Computed values

LiCa2Y3S6 (C2/m) by r2SCAN meta-GGA -> ΔEf -2.31 eV atom⁻¹
TiAl3Ir4Co16 (P-43m) by r2SCAN meta-GGA (remark: doubtful) -> ΔEf -0.15 eV atom⁻¹
BeGeN2 (I-42d) by r2SCAN meta-GGA -> ΔEf -0.76 eV atom⁻¹
SiTe2 (P41212) by AM05 -> ΔEf 0.03 eV atom⁻¹
Pd8GaTe2 (P-1) by r2SCAN meta-GGA -> ΔEf -0.37 eV atom⁻¹
Sn3Sb2Se6 (P-31m) by OFR2 (remark: doubtful: it includes the strain energy of another functional's geometry) -> ΔEf -0.28 eV atom⁻¹
Lu2ScCuO6 (P-1) by r2SCAN meta-GGA -> ΔEf -3.08 eV atom⁻¹
Sc6Sn2Si (P-62m) by HSE06 hybrid DFT (remark: doubtful: it includes the strain energy of another functional's geometry) -> ΔEf -0.67 eV atom⁻¹
BaSrHf2O6 (Pm) by MACE-MPA-0 (machine-learned potential) -> ΔEf -3.38 eV atom⁻¹
MgV2Ir3 (P4/mmm) by SevenNet-0 (machine-learned potential) -> ΔEf -0.53 eV atom⁻¹
Y8Au4MgInGa2 (P2/m) by DFT (PBEsol) -> ΔEf -0.65 eV atom⁻¹
BaGeP2 (I-42d) by r²SCAN+SOC (remark: doubtful: it includes the strain energy of another functional's geometry) -> ΔEf -0.71 eV atom⁻¹
Ba2SrSn2Sb4 (C2/m) by r2SCAN meta-GGA -> ΔEf -0.79 eV atom⁻¹
VIr8 (I4/mmm) by MACE-MPA-0 (machine-learned potential) -> ΔEf -0.20 eV atom⁻¹
Y3GaSe4S2 (P1) by r2SCAN meta-GGA -> ΔEf -1.88 eV atom⁻¹
TiW3 (R-3m) by HSE06 hybrid DFT (remark: doubtful: it includes the strain energy of another functional's geometry) -> ΔEf -0.02 eV atom⁻¹
HfTi2C2 (R-3m) by DFT (PBEsol) -> ΔEf -0.79 eV atom⁻¹
powellite (CaMoO4) by HSE06 hybrid DFT -> ΔEf -2.55 eV atom⁻¹ [experiment: formation enthalpy -1546 kJ/mol (tetragonal, 298 K)]
ZrNiBi (Cmcm), nanosheet, 1 monolayer by r²SCAN+rVV10 -> ΔEf -0.35 eV atom⁻¹
BeZnGe2As4 (C2) by PET-MAD-S 1.6 (machine-learned potential) -> ΔEf -0.22 eV atom⁻¹
LaIrO4 (P21/c) by BEEF-vdW (remark: doubtful: it includes the strain energy of another functional's geometry) -> ΔEf -1.89 eV atom⁻¹
Ba3SiS3O2 (Cmm2) by r²SCAN+D3(BJ) -> ΔEf -2.47 eV atom⁻¹
InAl6Sb7 (R3m) by r2SCAN meta-GGA -> ΔEf -0.26 eV atom⁻¹
HfNAt (Pmmn) by r²SCAN+rVV10 (remark: doubtful: it includes the strain energy of another functional's geometry) -> ΔEf -1.73 eV atom⁻¹